DFT results

monoclinic InGaZnO4 in P2/m, No. 10, Zn_Ga defect, Ga and Zn ordered in rows, charge +1, spin 1, about Cs symmetry, nucleus: Ga with 5 O at 1.85 to 2.15 Å, 1.93 Å from the atom with the most spin, mean of 2 alike / HSE06 (remark: the isotropic part lacks core polarization) / principal value of A(⁶⁹Ga) closest to zero: -32.6 MHz / ⁶⁹Ga principal hyperfine coupling constant (second largest in magnitude): -33.6 MHz / ⁶⁹Ga principal hyperfine coupling constant (largest in magnitude): -34.4 MHz
alpha-GaN, (Ge_Ga–Va_Ga) defect complex, charge 0, spin 1, about C1 symmetry, nucleus: Ga with 4 N at 1.93 to 1.96 Å, 3.33 Å from the atom with the most spin / HSE06 (remark: the isotropic part lacks core polarization) / principal value of A(⁶⁹Ga) closest to zero: -48.2 MHz / ⁶⁹Ga principal hyperfine coupling constant (second largest in magnitude): -49.6 MHz / ⁶⁹Ga principal hyperfine coupling constant (largest in magnitude): -50.3 MHz
zinc-blende GaAs in F-43m, No. 216, Va_As defect, charge 0, spin 1/2, about Cs symmetry, nucleus: Ga with 3 As at 2.50 to 2.63 Å and 1 Ga at 2.90 Å, 3.59 Å from the atom with the most spin, mean of 2 alike / HSE06 (remark: this charge is never the stable one; the isotropic part lacks core polarization) / principal value of A(⁶⁹Ga) closest to zero: 239 MHz / ⁶⁹Ga principal hyperfine coupling constant (second largest in magnitude): 246 MHz / ⁶⁹Ga principal hyperfine coupling constant (largest in magnitude): 269 MHz
zinc-blende GaP in F-43m, No. 216, (Va_Ga–Va_P) defect complex, charge -1, spin 1/2, about Cs symmetry, nucleus: Ga with 4 P at 2.36 to 2.38 Å, 3.73 Å from the atom with the most spin, mean of 2 alike / HSE06 (remark: this charge is never the stable one; the isotropic part lacks core polarization) / principal value of A(⁶⁹Ga) closest to zero: 38.4 MHz / ⁶⁹Ga principal hyperfine coupling constant (second largest in magnitude): 39.2 MHz / ⁶⁹Ga principal hyperfine coupling constant (largest in magnitude): 44.8 MHz